{"compound": "Sc2GeTe4", "space_group": "C2/m", "system": "Zr on Sc's site", "method": "HSE06", "ε(+/0) − E_v [eV]": 0.80, "E_c − ε(+/0) [eV]": 0.00}
{"compound": "tetragonal Al2CS", "space_group": "I-42d", "system": "S(Al), at the chemical potential limit most favorable to the defect", "method": "r2SCAN with HSE06 band edges", "formation energy E_f of the defect with charge +3 for a Fermi level at the top of the valence band [eV]": 3.69, "formation energy E_f of the defect with charge +2 for a Fermi level at the top of the valence band [eV]": 3.71, "formation energy E_f of the defect with charge +1 for a Fermi level at the top of the valence band [eV]": 4.10, "formation energy E_f of the defect with charge 0 for a Fermi level at the top of the valence band [eV]": 5.24, "formation energy E_f of the defect with charge -1 for a Fermi level at the top of the valence band [eV]": 7.16}
{"compound": "orthorhombic YMoC2", "space_group": "Pnma", "system": "dilute-limit Al incorporation", "method": "r2SCAN", "remark": "it replaces Mo", "ΔH_soln (at solute saturation) [eV]": 1.59, "ΔV [Å³ per solute atom]": 0.6}
{"compound": "Lu2Ge2O7", "space_group": "P-1", "system": "Sb on Ge's site, site 2i at 0.23 0.94 0.35", "method": "r2SCAN with HSE06 band edges", "ε(+/-) − E_v [eV]": 3.72, "E_c − ε(+/-) [eV]": 1.58}
{"compound": "Mg0.625Zn0.375GeO3", "space_group": "R-3", "system": "configurationally random alloy", "method": "HSE06", "calculated SOC-corrected band gap [eV]": 5.20}
{"compound": "monoclinic SrTeSe2", "space_group": "Pm", "system": "electron self-trapping", "method": "r2SCAN+rVV10", "remark": "no self-trapped carrier was found", "self-trapping energy [eV]": 0.00}
{"compound": "orthorhombic YOF", "space_group": "Pnma", "system": "(100) slab, top layer O, then Y", "method": "r2SCAN", "energy of filled surface states above the top of the valence band [eV]": 0.69, "lowest empty surface level below the bottom of the conduction band [eV]": 0.91, "isotropic surface stress f (tensile positive) [N/m]": 0.8}
{"compound": "orthorhombic Rh5Ga2As", "space_group": "Pbam", "system": "(100) slab, top layer Rh, then Rh and Ga", "method": "r2SCAN", "surface formation energy [J m⁻²]": 1.8}